Computed values

VO in Pmmn, orthorhombic by derived from Berry phases for the Born charges (r2SCAN+U) → largest principal Born charge of V 2.22 e
Al2VO5 in Cmcm, orthorhombic by derived from Berry phases for the Born charges (r2SCAN+U) → largest principal Born charge of V 6.09 e
NiVO3 in P-1, triclinic by derived from Berry phases for the Born charges (r2SCAN+U) → largest principal Born charge of V 6.24 e
Mg2VO3 in Immm by derived from Berry phases for the Born charges (r2SCAN+U) → largest principal Born charge of V 1.80 e